β-Si3N4(0001) with 6.0 NH2 and 6.0 NH per nm², etch step (*N)2Si(OH)2 + H2O(g) → (*N)Si(OH)3 + *NH (H2O breaking the Si-N back bond; once the site has reacted with 1 H2O; the site also has a dative bond to *NH2), 1.50 nm² cell by rev-vdW-DF2//r2SCAN+rVV10 (remark: r2SCAN+rVV10 missed its lab check on barriers; a higher saddle may lie on the way; a lower path may exist; other bonds change too) -> activation energy of the reverse reaction 1.89 eV